DFT results

At the DFT-PBEsol level, structurally amorphous Ru72Al18C10 (quenched from the melt) (remark: some light atoms bonded to each other; a learned potential made the glass) shows a shortest C–C nearest-neighbor distance of 1.46 Å, a shortest d(C–Al) of 2.15 Å, a shortest d(C–Ru) of 1.94 Å, a shortest Al–Al nearest-neighbor distance of 2.61 Å, a shortest d(Al–Ru) of 2.35 Å and a shortest Ru–Ru nearest-neighbor distance of 2.33 Å.